* wurtzite gallium nitride (P63mc), aluminum-boron pair (Al_Ga–B_Ga), charge +1, Cs symmetry: HSE06 at r2SCAN's lattice (remark: further local modes may be missing) ⟨d(B–N)⟩ over 3 N neighbors of the defect B 1.530 Å, ⟨d(Al–N)⟩ over 4 N neighbors of the defect Al 1.884 Å